DFT results

Ba₃YSb₃ (C2/c, No. 15) by r2SCAN meta-GGA => lattice constant a 10.70 Å, lattice constant b 13.73 Å, lattice constant c 8.652 Å
SrMgH4 (Cmc21), K substituting for Sr, 25% K by r2SCAN meta-GGA => lattice constant a 3.996 Å, lattice constant b 13.37 Å, lattice constant c 5.582 Å, mean distance from the doped site to its 10 nearest neighbours 2.768 Å, change in volume per atom 0.259 %
α-zinc phosphide, bismuth replacing zinc (site 3 of 3), 1 in 24 by r2SCAN meta-GGA => lattice constant a 8.099 Å, lattice constant c 11.53 Å, mean distance from the doped site to its 3 nearest neighbours 2.723 Å, change in volume per atom 3.425 %
Hf₃ZrFe₄ (P4/mmm, No. 123), cobalt replacing iron (next to 4 Hf and 4 Zr), 1 in 16 by DFT (PBEsol) => lattice constant a 3.103 Å, lattice constant c 12.45 Å, mean distance from the doped site to its 8 nearest neighbours 2.698 Å, change in volume per atom 0.146 %